DFT results

4H-SiC with aluminum doping of 10^18 cm⁻³ for a growth temperature of 1850 °C and an anion share of 1 by HSE06 defect energies in mass action -> log₁₀ of the free-hole density nh in cm⁻³ 17.05, log10 of the compensating charge concentration in cm⁻³ 12.63, log₁₀(solubility/cm⁻³) 19.88, supersaturation (μ − μ_sat) -1.41 eV